Simulation summary

According to r²SCAN, KBa3Ta4O12 [Im-3m] has a reflectivity difference ΔR between polarisations at λ = 633 nm of 0 points, an imaginary part of the interband dielectric function averaged over 800–2500 nm of 0.5, a spectrally averaged (700–1350 nm) volume-normalised absorption of a small nanosphere in water of 53.9 μm² per μm³ and a spectrally averaged (400–700 nm) volume-normalised absorption of a small nanosphere in water of 6.1 μm² per μm³.